Formula	Case	Method	Remark	Result
bare CoSi2(111), ending in a Si-Co-Si trilayer	Hf atom (in HfI3; bonded to 3 I, and to 4 Si and 3 Co of the surface) of reacted HfI4 (split into HfI3 (on Co and Si) and I (on Co and Si)), coverage 0.91 per nm²	PBEsol ΔSCF on r2SCAN+rVV10 geometries	its lab check passed, but had no case like this; its calibration, in a metal, may not carry over; other products may be lower; less sure for a transition metal in a compound	Hf 4f7/2 core-level binding energy (CLBE, Fermi-level reference, aligned to one measured peak) 15.28 eV
clean monoclinic HfO2(-111) surface	surface Hf atom (bonded to 5 O, and to N of the adsorbate; 1.1 Å below the adsorbate-free surface's top heavy atom) beside the adsorbed product of the step Hf(NMe2)3* → Hf(NMe2)2* + NMe2* (earlier: Hf(NMe2)4 dissociates at its bond to NMe2), at a coverage of 0.76/nm²	HSE06 ΔSCF on r2SCAN+rVV10 geometries	its lab check passed, but had no case like this; its calibration, in a metal, may not carry over; the product may have lower forms; less sure for a transition metal in a compound	Hf 4f7/2 BE (vs. E_vac of the adsorbate-free surface, one-point calibration to experiment) 21.54 eV
hydroxylated α-Al2O3(0001), with 15.3 bridging OH per nm²	Hf atom (in a molecule with no bond to the surface; bonded to 4 O) of intact adsorbed Hf(OtBu)4, coverage 0.73 per nm²	r2SCAN ΔSCF on r2SCAN+rVV10 geometries	its lab check passed, but had no case like this; its calibration, in a metal, may not carry over; less sure for a transition metal in a compound	Hf 4f7/2 BE (vs. E_vac of the adsorbate-free surface, one-point calibration to experiment) 20.57 eV
Mo(110) slab with a p(2×1) array of O adatoms in threefold-coordinated hollows (½ monolayer)	Hf atom (bonded to 4 N, and to 2 O of the surface) of intact adsorbed Hf(NEtMe)4, at a coverage of 0.55/nm²	PBEsol ΔSCF on r2SCAN+rVV10 geometries	its lab check passed, but had no case like this; its calibration, in a metal, may not carry over; at best metastable, as a reacted form is lower; less sure for a transition metal in a compound	Hf 4f7/2 core-level binding energy (CLBE, Fermi-level reference, aligned to one measured peak) 15.35 eV
Ru(0001), with a full layer of H in fcc hollows	Hf atom (in C12H33HfN4, which has no bond to the surface; bonded to 4 N) of reacted Hf(NEtMe)4 (turned into C12H33HfN4 (with H from the slab, with no bond to the surface)), coverage 0.63 per nm²	r2SCAN ΔSCF on r2SCAN+rVV10 geometries	its lab check passed, but had no case like this; its calibration, in a metal, may not carry over; other products may be lower; a charge-transfer final state, so the main line may lie higher; less sure for a transition metal in a compound	Hf 4f7/2 core-level binding energy (CLBE, Fermi-level reference, aligned to one measured peak) 16.25 eV
hydroxylated (111)-oriented slab of bixbyite Y2O3 with 3.1 bridged OH groups per nm²	Hf atom (in Cl3Hf; bonded to 3 Cl, and to 3 O of the surface) of reacted HfCl4 (split into Cl3Hf (on O and Y) and Cl (on Y)), at a coverage of 0.52/nm²	r2SCAN ΔSCF on r2SCAN+rVV10 geometries	its lab check passed, but had no case like this; its calibration, in a metal, may not carry over; other products may be lower; less sure for a transition metal in a compound	Hf 4f7/2 BE (vs. E_vac of the adsorbate-free surface, one-point calibration to experiment) 20.24 eV
TiN(111), with a full layer of O in the places of the next N, and H on one O in three	Hf atom (in C11H24HfN3, which has no bond to the surface; bonded to 3 N and 5 C) of reacted HfCp(NMe2)3 (turned into C11H24HfN3 (with H from the slab, with no bond to the surface)), coverage 0.62 per nm²	RPBE ΔSCF on r2SCAN+rVV10 geometries	its lab check passed, but had no case like this; an idealized termination; its calibration, in a metal, may not carry over; other products may be lower; a charge-transfer final state, so the main line may lie higher; less sure for a transition metal in a compound	Hf 4f7/2 core-level binding energy (CLBE, Fermi-level reference, aligned to one measured peak) 16.47 eV
clean p(2×2)-reconstructed Si0.5Ge0.5(100) surface with asymmetric dimers	Hf atom (bonded to 4 Cl, and to 2 Ge of the surface) of intact adsorbed HfCl4, at a coverage of 0.82/nm²	r2SCAN ΔSCF on r2SCAN+rVV10 geometries	its lab check passed, but had no case like this; one random arrangement of the alloy; its calibration, in a metal, may not carry over; less sure, as electrons probably drifted into a level that the hole pulls down; less sure for a transition metal in a compound	Hf 4f7/2 BE (vs. E_vac of the adsorbate-free surface, one-point calibration to experiment) 22.11 eV
hydroxyl-covered hexagonal La2O3(0001) bearing 10.0 OH groups per square nanometer	Hf atom (in C7H12HfNO; bonded to O, N and 5 C, and to 3 O of the surface) of the adsorbed product of the step O-Hf(C5H5)(NMe2)2* + H2O → O-Hf(C5H5)(NMe2)(OH)* + HNMe2 (earlier: HfCp(NMe2)3 binds at O-H and loses NMe2 as HNMe2), at a coverage of 0.83/nm²	PBEsol ΔSCF on r2SCAN+rVV10 geometries	its lab check passed, but had no case like this; one of several forms of this termination; the surface is metastable, as it has a lower form; its calibration, in a metal, may not carry over; the product may have lower forms; a little less sure, as it converged slowly; less sure for a transition metal in a compound	Hf 4f7/2 BE (vs. E_vac of the adsorbate-free surface, one-point calibration to experiment) 19.42 eV